Calculated properties

r2SCAN gives BiAs3 (#166) a formation energy of 0.01 eV per atom.
r²SCAN+rVV10 predicts that the α-Zr(0001) surface has a work function of 4.35 eV. Measurements on Zr (α, P63/mmc) find a work function of 4.05 eV.
r²SCAN+rVV10 gives a neutral As vacancy in K3BiAs6Se12 (P-3) (As-rich) a formation energy of 1.53 eV.
r2SCAN predicts that BiAlMg14 (#187) has a magnetic moment of 0.00 μB per atom.
r²SCAN+rVV10 predicts that full-Heusler FeCo2Ge has a theoretical band gap of 0.00 eV.
r2SCAN gives InCdCu (#69) a theoretical band gap of 0.00 eV.
HISS predicts that Al2GeSe (#122) has a theoretical band gap by HISS of 2.07 eV and a theoretical excess of the least direct gap over the band gap by HISS of 0.20 eV.
r2SCAN predicts that AlPtTi (#194) (no spin) has a formation energy of -0.98 eV per atom.
HSE06 predicts that calcite-type AlBO3 has a theoretical least direct gap of 8.09 eV, a density of 3.61 g/cm³ and an energy above competing phases of 26 meV/atom.
r²SCAN+rVV10 gives Sn16SbB7F56 (#8) a volume of 15.6 Å³ per atom.
r2SCAN predicts that GaInMgO4 (#160) has an electronic permittivity by r2SCAN of 3.67.
r2SCAN predicts that Ti6ON2 (#58) has a volume of 12.2 Å³ per atom.